Calculated properties

* Fe2Al, (0001) surface slab, ~10 Å slab cut parallel to {111} of the cubic parent structure, with Mn occupying the outermost Fe sites: DFT-HSE06 (remark: doubtful) vacuum work function 3.65 eV